First-principles data

Compound & Space group & Case & Method & Remark & Result \\
\hline
gas-phase protonolysis TS for NbF$_3$I$_2$ + HI → NbF$_2$I$_3$ + HF & - & via the spin-singlet route & ωB97X-D3(BJ) & - & Nb-F distance (breaking bond) 2.06 Å; Nb-F Mayer bond order (breaking bond) 0.54; H-I distance (breaking bond) 1.79 Å; H-I Mayer bond order (breaking bond) 0.62; Nb-I distance (forming bond) 2.96 Å; Nb-I Mayer bond order (forming bond) 0.60 \\
MgZn3Se4 & P-43m & Na on Mg's site, an ordered alloy & DD-RSH-CAM & a lower state may be missing; a further charge may be stable; this method missed its lab check & highest stable charge 1 e; lowest stable charge -1 e \\
wurtzite-phase ZnO(10-10), clean & - & band of the symmetric Mo-O stretch of O bonded to Mo and three Zn (mixed with the Zn-O stretch of O bonded to Mo and three Zn; one mode per cell) at the reacting site after the step MoO2Cl2 → MoO2Cl* + Cl*, computational cell 1.3 nm² in area & DFT (PBEsol) & not checked against measurements; the product may have lower forms & infrared intensity (per cell, field normal to the surface) 40 km/mol \\
N$_2$ on NH-precovered Ru(10-15) (8.9 NH/nm²) & - & slab area 1.35 × 10⁻¹⁴ cm² per cell & r2SCAN+rVV10//rev-vdW-DF2 & the same calculation in rev-vdW-DF2 missed its lab check on clean surfaces & adsorption energy (negative if bound) -0.27 eV; change in adsorption energy from the clean surface (positive if weaker) 0.92 eV \\
m-ZrO$_2$ & - & Ta$_\text{Zr}$-Mg$_\text{Zr}$ pair, charge -2, spin 1/2, about C1 symmetry, nucleus: Zr with 7 O at 2.06 to 2.28 Å, 3.45 Å from the atom with the most spin & DD-PBE0 on HSE06 geometries & hardly checked against measurements for such a metal; the isotropic part lacks core polarization & axial ⁹¹Zr hyperfine coupling b (A∥ = a + 2b) 0.56 MHz \\
a-Ga-Zn-O (cation ratio Ga:Zn = 1:1) & - & O atom (bonded to 2 Ga and 1 Zn; 3.18 Å from the defect) at an O vacancy holding one H (charge +1; as H on metal; the missing O was bonded to 1 Ga and 3 Zn; nearest metals Zn at 1.7 Å, Zn at 2.0 Å, Ga at 2.1 Å, Zn at 2.9 Å and Ga at 3.4 Å) & LAK on r2SCAN geometries & such values missed their lab check; a learned potential made the glass & quadrupole coupling C_Q of ¹⁷O 5.02 MHz \\
substitutional Ru on Si sites at the (103)[010] symmetric tilt grain boundary of C11b-MoSi$_2$ & - & solute concentration at the boundary of 1 atom/0.99 nm² & RPBE & not checked against measurements; the solute relaxes over 1 Å off that site & segregation energy from a substitutional site in bulk MoSi2 (negative if bound) (most stable site) -2.06 eV \\
bixbyite Y$_2$O$_3$ & - & Cl$_\text{O}$ defect, total magnetic moment 0 μB for q = +1 and 1 μB for q = 0 & HSE06 + one-dimensional multiphonon theory & from an extrapolated curve; near or past the s-wave limit, so it only shows fast capture; such values missed their lab check badly, and real capture can be far faster & direct multiphonon capture cross-section at 300 K (electron capture at charge +1) 2e-13 cm²; direct multiphonon capture cross-section at 150 K (electron capture at charge +1) 3e-13 cm²; direct multiphonon capture cross-section at 450 K (electron capture at charge +1) 1.6e-13 cm²; direct multiphonon capture coefficient at 300 K (electron capture at charge +1) 3.3e-06 cm³/s; activation energy of the capture cross-section near 300 K (electron capture at charge +1) -0.01 eV \\